Within r2SCAN, the (011) surface of LaMg5Ir2 (Immm) (ending in half a plane of Mg over Ir) is found to have a surface energy σ of 1.14 J/m².
Within r2SCAN, the (112) surface of Rh2CrSn (I4/mmm) (ending in Rh2CrSn over Rh2CrSn) is found to have a surface energy σ of 1.60 J/m².